At the DFT (r2SCAN) level, EuBe$_{3}$Al$_{2}$O$_{7}$ (P3m1, #156) (remark: the magnetic order is undecided) shows a largest atomic moment of 6.79 μB, a magnetisation of 0.67 T and a lead of parallel spins over the best other order of 0.0 meV per magnetic atom.
According to r²SCAN+U, Mn$_{3}$Ti$_{3}$O$_{8}$ (P222$_{1}$, #17) has a largest atomic moment of 4.19 μB, a magnetisation of 0.21 T and a lead of parallel spins over the best other order of -34 meV per magnetic atom.
At the DFT (r2SCAN) level, NaCrH4 (P21) shows a largest atomic moment of 2.09 μB, a magnetisation of 0.00 T and a lead of parallel spins over the best other order of -121 meV per magnetic atom.
At the DFT (r2SCAN) level, RbMnBr$_{3}$ (P6$_{3}$/mmc, #194) shows a largest atomic moment of 4.47 μB, a magnetisation of 0.00 T and a lead of parallel spins over the best other order of -36 meV per magnetic atom. Measurements on it find an ordered moment of 3.6 μB (CsNiCl3 type, for Mn, extrapolated to 0 K, neutron diffraction).
According to DFT (r2SCAN), ScFe$_{6}$Co$_{6}$ (R-3m, #166) has a largest atomic moment of 3.06 μB, a magnetisation of 2.01 T, a size of the spin polarisation at Fermi level of 12 % and a lead of parallel spins over the best other order of 57 meV per magnetic atom.
According to r²SCAN+rVV10, Tb$_{3}$TiBi$_{5}$ (Pbcm, #57) (remark: 4f moments left out; the magnetic order is undecided) has a largest atomic moment of 0.80 μB, a magnetisation of 0.05 T, a size of the spin polarisation at Fermi level of 21 % and a lead of parallel spins over the best other order of 0.0 meV per magnetic atom.
According to r²SCANh, Zn$_{2}$MnCr$_{3}$O$_{8}$ (P2/c, #13) has a largest atomic moment of 3.29 μB, a magnetisation of 0.00 T and a lead of parallel spins over the best other order of -33 meV per magnetic atom.
According to r²SCAN+rVV10, NiMn2VO6 (P1) has a largest atomic moment of 3.26 μB, a magnetisation of 0.84 T, a size of the spin polarisation at Fermi level of 100 % and a lead of parallel spins over the best other order of -48 meV per magnetic atom.
At the r²SCAN+rVV10 level, MnPdBi (F-43m, #216) shows a largest atomic moment of 4.26 μB, a magnetisation of 0.79 T, a size of the spin polarisation at Fermi level of 20 % and a lead of parallel spins over the best other order of 103 meV per magnetic atom.
According to r²SCAN+U, FeVO3 (Cc) has a largest atomic moment of 3.40 μB, a magnetisation of 0.00 T and a lead of parallel spins over the best other order of -15 meV per magnetic atom. Experimentally, FeVO3 (phase not stated) has a saturation moment per atom of 0.03 μB (4.2 K, at 11 kG, weak net moment, vibrating coil magnetometer).
At the r²SCAN+U level, Tl$_{2}$MnPdCl$_{6}$ (R32, #155) shows a largest atomic moment of 4.39 μB, a magnetisation of 0.00 T and a lead of parallel spins over the best other order of -94 meV per magnetic atom.
At the DFT-PBE level, MnCo$_{3}$N (Pm-3m, #221) shows a largest atomic moment of 3.68 μB, a magnetisation of 1.73 T, a size of the spin polarisation at Fermi level of 3 % and a lead of parallel spins over the best other order of 85 meV per magnetic atom.